At the optB88-vdW//rev-vdW-DF2 level, an adlayer of atomic Mo on Mo(321) (1.11 nm² cell) (remark: not checked against measurements; lies above a mixture of thinner and denser layers in rev-vdW-DF2) shows a mean formation energy per adsorbate (3.6 per nm², against Mo(s)) of 0.10 eV, a mean formation energy per adsorbate (7.2 per nm², against Mo(s)) of 0.04 eV, a mean formation energy per adsorbate (9.0 per nm², against Mo(s)) of 0.04 eV and a mean formation energy per adsorbate (12.6 per nm², against Mo(s)) of 0.02 eV.

According to optB88-vdW//rev-vdW-DF2, Al(CH3)/RhAl(110), Al/Rh-terminated surface (supercell area of 1.01 nm²) (remark: not checked against measurements) has a mean formation energy per adsorbate (8.9 per nm², against Al(s), CH4(g) and H2(g)) of -0.48 eV.

At the r²SCAN+rVV10//rev-vdW-DF2 level, an adlayer of RuCp on Ru(10-11) (1.59 nm² cell) (remark: not checked against measurements; a forced packing, past saturation) shows a mean formation energy per adsorbate (5.0 per nm², against Ru(s), CH4(g) and H2(g)) of 5.95 eV.

According to r²SCAN+rVV10//rev-vdW-DF2, an adlayer of NH on Si/Ti-terminated Ti5Si3(0001) (1.44 nm² cell) (remark: not checked against measurements; run without spin, with rev-vdW-DF2's change with spin added; the program warned about an electronic state) has a mean formation energy per adsorbate (0.7 per nm², against NH3(g) and H2(g)) of -2.10 eV and a mean formation energy per adsorbate (2.8 per nm², against NH3(g) and H2(g)) of -1.68 eV.